Compound & Case & Functional & Remark & Hf 4f7/2 core-level shift with respect to the substrate line [eV] \\
\hline
(001) facet of monoclinic-phase HfO$_{2}$, fluorinated to 7.6 bridging F per nm² & surface Hf atom (bonded to 4 O and 2 F, and to P of the adsorbate; 1.0 Å below the adsorbate-free surface's top heavy atom) beside intact adsorbed PH3, adsorbate coverage of 0.95 per nm² & HSE06 ΔSCF on r2SCAN+rVV10 geometries & its lab check passed, but had no case like this; one of several forms of this termination; the surface is metastable, as it has a lower form; less sure for a transition metal in a compound & 0.00 \\